DFT results

orthorhombic Ge$_5$Si$_3$ in Pmm2, +1.5% axial strain in the [100] direction by r2SCAN -> a-axis lattice constant 4.004 Å, b lattice parameter 7.890 Å, cell length c 5.538 Å, mass per unit volume 4.247 g cm⁻³, nearest-neighbor distance averaged over all atoms 2.408 Å, minimum first-shell distance around Ge 2.398 Å